Calculations on CH2C(CH)O* → CHC(CH)O* + H* on Al/Ru-terminated RuAl(110) with harmonic transition-state theory on RPBE//rev-vdW-DF2 yield a decadic logarithm of the forward rate coefficient in s⁻¹ at 200 °C of 1.0, a decadic logarithm of the forward rate coefficient in s⁻¹ at 300 °C of 3.1, a decadic logarithm of the forward rate coefficient in s⁻¹ at 400 °C of 4.6 and a log10(k_rev/s⁻¹) at 300 °C, per site at unit coverages of 3.5.
Calculations on solid Mn(C5H4tBu)2 (molecular crystal, space group P21/c, 2 formula units per primitive cell) with rev-vdW-DF2 (remark: this method missed its lab check on differences between like compounds) yield a zero-point energy change on sublimation of -4.4 kJ/mol.
With rev-vdW-DF2, we obtain for solid Au(C9H18N2)(hmds) (C9H18N2 has SMILES CC(C)N1[C-]=[N+](C(C)C)CC1) (molecular crystal, space group C2/c, 2 formula units per primitive cell) (remark: this method missed its lab check on differences between like compounds; this functional's sublimation energies depend on the pseudopotentials) an enthalpy change on sublimation at 298 K of 144.6 kJ/mol.
Calculations on a C atom (bonded to 2 H, O and C) of intact adsorbed EtOH on bare α-Al2O3 (1-102) substrate (coverage 0.82 per nm²) with r²SCAN ΔSCF on r²SCAN+rVV10 geometries yield a C 1s core-level binding energy (CLBE, from the surface's pre-adsorption vacuum level, aligned to one measured peak) of 292.38 eV.